melt-quenched amorphous InGaZnO₄ (quench rate 270 K/ps), Zn atom (bonded to 4 O; 3.42 Å from the defect) at interstitial H (charge +1; as a hydroxyl; nearest metals Zn at 2.3 Å, In at 2.6 Å, Ga at 2.6 Å, Zn at 2.7 Å and In at 3.0 Å) | r²SCAN (remark: such values missed their lab check; a learned potential made the glass) | quadrupole coupling C_Q of ⁶⁷Zn -22.4 MHz | field-gradient asymmetry η 0.65